First-principles data

[DD-PBE0 on HSE06 geometries] monoclinic zirconium(IV) oxide, V_O-Ca_Zr pair, charge -1, spin 1/2, on the O site with 3 Zr at a mean 2.09 Å, about C1 symmetry, nucleus: Zr with 6 O at 2.04 to 2.26 Å, with the most spin (remark: hardly checked against measurements for such a metal; much of the isotropic part may be the PAW potential's error; the isotropic part is numerically unsure by about 3 MHz; the orbital term is left out, and may be large; the isotropic part lacks core polarization): ⁹¹Zr Fermi contact term A_iso = -92.6 MHz
[PBEsol on HSE06 geometries] ordered Hf₀.₅Zr₀.₅O₂ [Pc], Rh_Hf, polar orthorhombic phase, Hf and Zr in alternate (001) planes, charge +1, spin 1, about C1 symmetry, nucleus: Zr with 7 O at 2.03 to 2.33 Å, 3.4 Å from the atom with the most spin (remark: hardly checked against measurements for such a metal; the isotropic part is numerically unsure by about 3 MHz; the isotropic part lacks core polarization): ⁹¹Zr Fermi contact term A_iso = -6.87 MHz